Computed values

Compound	Symmetry	Case	Functional	Ionization energy [eV]
Zn2HgS3(110)	P21, #4	11.4 Å film	HSE06 hybrid DFT	6.56
BaMnPtO6	P312	(11-20) surface, 5.1 Å film	TASK	6.25
TlCsF2(010)	C2/m, #12	8.3 Å film	r2SCAN meta-GGA	5.29
ZnCdSSe(100)	Pmn21, #31	4.0 Å film	PBEsol+D3(BJ)	6.17
ZnHgTe2(110)	I-42d, #122	8.9 Å film	r2SCAN meta-GGA	5.30
BaTeO4	P21/c	(001) surface, 6.8 Å film	r2SCAN meta-GGA	5.56
Li3Cs2At5(010)	C2/m, #12	9.6 Å film	HSEsol	6.06
ZnCa2NAs(100)	P21/m, #11	19.0 Å film	SOGGA	2.26
GeO2(001)	C2/m, #12	6.0 Å film	HISS	10.38
InScS3	P21/m, #11	two-dimensional (2D) nanosheet, 1 layer	DFT-LDA	6.46
Ga3InN2As2(11-20)	P3m1, #156	3.6 Å film	TM	5.39
AgZnInTe3	Cm	(010) surface, 8.9 Å film	HSE06 hybrid DFT	5.62